Q: What does r2SCAN give for an O atom (neighbours Ga at 1.89 Å (which has 4 O), Zn at 1.95 Å (4 O), In at 2.30 Å (6 O), In at 2.50 Å (5 O); 3.98 Å from the defect) at an O vacancy (charge +2; the missing O was bonded to 3 In and 1 Zn; nearest metals In at 2.1 Å, Zn at 2.2 Å, In at 2.4 Å, In at 2.9 Å and Ga at 3.0 Å) in InGaZnO4 with an amorphous structure (remark: not checked against measurements; a learned potential made the glass; without the cell's charged background, about 0.2 eV higher per unit of positive charge; with the core hole its sign may differ)?
A: The initial-state ΔBE(O 1s) vs. the O mean in the defect-free film is 0.31 eV and the O 1s BE shift (initial state only, same atom, defective minus pristine) is 0.89 eV.